formula, theory, remark, ΔE_rxn (species adsorbed separately) [eV]
SiCl2CH3* dissociation into CH3* and SiCl2* on the Co/Si-terminated CoSi2(110) surface, r2SCAN+rVV10//rev-vdW-DF2, not checked against measurements, 0.31